We ran GGA-PBEsol on Sn substituting for Pd in L12 PdCu3 in Pm-3m (1 in 8) and found that its density of states within about 0.4 eV of the Fermi level is 0.297 states/eV per atom.

We ran DFT-LDA on bismuth on the tin site (Bi_Sn) (site 4 of 6) in AuCuInSn3 in No. 156 (1 in 18) and found that its density of states within about 0.4 eV of the Fermi level is 0.385 states/eV per atom.

When a (0 0 1) slab of RuBiO4 in No. 14 (7.3 Å film) is calculated with r²SCAN, the surface energy is 0.6 J/m².

We ran optB86b-vdW on ScHf2N3 in No. 164 (remark: doubtful: it includes the strain energy of another functional's geometry) and found that its energy of formation is -2.1 eV per atom.

We ran HSE on a (11-20) slab of Sr2NiCu in No. 160 (6.2 Å film) and found that its theoretical band gap is 0.0 eV.

We ran HSE on the (100) surface of Hf5C4N in C2/m (9.4 Å film) and found that its theoretical band gap is 0.0 eV.

We ran r²SCAN on La2ZrRuAs2O2 in P-4m2 and found that its lattice constant a is 4.064 Å, its lattice constant c is 9.443 Å, its density is 6.942 g/cm³, its mean distance to the nearest neighbour is 2.510 Å and its mean distance from Zr to its 8 nearest neighbours is 2.761 Å.

We ran r²SCAN on a neutral cobalt vacancy (V_Co) in shandite Co3Sn2Se2 in No. 166 (28-atom cell) and found that its density of states within about 0.4 eV of the Fermi level is 0.398 states/eV per atom, its spin polarisation near the Fermi level is -17.72 % and its largest spin moment on one atom is 1.532 μB.

When Sb substituting for Cr in Nb2CrFe3 in R-3m (1 in 4) is calculated with optB88-vdW, the density of states within about 0.4 eV of the Fermi level is 1.301 states/eV per atom, the spin polarisation near the Fermi level is -11.35 %, the net spin moment of the cell is 5.872 μB and the largest spin moment on one atom is 0.713 μB.

We ran HSE on Ti4C2AsP in No. 187 and found that its density of states within about 0.4 eV of the Fermi level is 0.432 states/eV per atom.

When a neutral zirconium vacancy (V_Zr) (site 1 of 3) in YZr5Zn6 in No. 71 (24-atom cell, from the pure elements) is calculated with r²SCAN, the defect formation energy is 2.1 eV.

When a neutral oxygen vacancy (V_O) (site 1 of 2) in Zr8C4O3 in No. 12 (30-atom cell, from the pure elements) is calculated with r2SCAN+D3(BJ)-ATM, the defect formation energy is 5.4 eV.

We ran HSE on a (1 0 1) slab of FeBi2 in No. 140 (8.7 Å film) (remark: doubtful: it includes the strain energy of another functional's geometry) and found that its surface energy is 0.4 J/m².

We ran AM05 on phosphorus on the lead site (P_Pb) (3-fold site) in Pb3O4 in No. 135 (1 in 12) (remark: doubtful: it includes the strain energy of another functional's geometry) and found that its substitution energy is -0.9 eV.

When a (10-10)-oriented film of Mn3Cu4Ge2 (about 12 Å thick (on the ordered crystal's own axes), with Pd for the outermost Cu) is calculated with HSE, the theoretical band gap is 0.0 eV.

We ran HSE on a (1 0 1) slab of YGeS in No. 129 (10.3 Å film) (remark: doubtful) and found that its density of states within about 0.2 eV of the Fermi level is 0.149 states/eV per atom.

We ran WC on a (1 1 0) slab of Mg3PtAu2 in No. 123 (9.0 Å film) and found that its work function is 3.8 eV.

We ran r²SCAN on a neutral nitrogen vacancy (V_N) (site 7 of 7) in Zr3Nb4N7 in No. 8 (42-atom cell) and found that its mean outward shift of the defect site's first shell of neighbours is 0.005 Å and its largest shift of a host atom is 0.274 Å.

When a (1 0 0) slab of Sr4Sb2N in No. 139 (5.0 Å film) is calculated with HISS (remark: doubtful: it includes the strain energy of another functional's geometry), the surface energy is 0.6 J/m².

We ran r²SCAN on In2Al2NP3 in No. 25 and found that its theoretical widest gap near the Fermi level is 0.481 eV and its theoretical gap between filled and empty levels is 0.481 eV.

We ran GGA-PBEsol on Cr substituting for Ti in Ag2CuTiS4 in I-42m (1 in 4) and found that its substitution energy is 1.7 eV.

We ran TASK on 1T-HfTe2 and found that its density of states within about 0.4 eV of the Fermi level is 0.083 states/eV per atom.

We ran r²SCAN on a (1 0 0) slab of Ga3NP2 in No. 119 (7.3 Å film) and found that its share of 589 nm light that the free film absorbs is 1.029 % and its share of 193 nm light that the free film absorbs is 19.56 %.

When Sc4HfNi5 in No. 123 is calculated with HSE, the theoretical band gap is 0.0 eV.